otherwise H-covered 4H-SiC(000-1) with bilayer steps, reaction C2H5* → H* + C2H4(g) (β-hydride elimination; the group's β H atom goes to the Si atom that bore the alkyl) at two neighbouring atoms of a step's edge (Si-C2H5 and Si-H), 2.62 nm² cell; transition-state theory on r2SCAN+rVV10 (remark: not checked against measurements); log10 of the rate constant in s⁻¹ at 1100 °C 1.8; log10 of the rate constant in s⁻¹ at 1350 °C 3.6; log10 of the rate constant in s⁻¹ at 1600 °C 5.0